Computed values

r²SCAN run on orthorhombic iridium monosilicide (IrSi) (Pnma) finished: mean Bader charge of Ir = -1.32 e, mean Bader charge of Si = 1.32 e